First-principles data

| compound | symmetry | system | method | remark | log10 of the permeability in atoms/(m s) (100 °C) | log10 of the permeability in atoms/(m s) (400 °C) | log10 of the permeability in atoms/(m s) (800 °C) |
|---|---|---|---|---|---|---|---|
| Ta2AlC | P6_3/mmc | F interstitial migration, in the (001) plane, along the fastest direction, HF and H2 at 1 bar each, hypothetical dilute solid solution with no compound phases | RPBE + harmonic transition-state theory on rescaled r²SCAN geometries and vibrations | not checked against measurements; one saddle of the network is mostly a move of host atoms, with an assumed prefactor | -13.2 | 0.6 | 7.0 |